First-principles data

rSCAN gives Ca2WTeO8 (I-4) (-1% biaxial strain in the (100) plane) a calculated smallest direct gap of 3.635 eV.